Compound & Symmetry & System & Functional & Magnetic moment [μB per atom] \\
\hline
iron tetranitride & #2 & - & LAK & 0.00 \\
GdOH & #129 & - & DFT (LDA) & 2.33 \\
VMoF$_{6}$ & #148 & +1.5% uniaxial strain along [11-20] & HISS & 0.62 \\
VGaF$_{6}$ & #148 & +2.25% biaxial strain in the (0001) plane & DFT-r2SCAN & 0.25 \\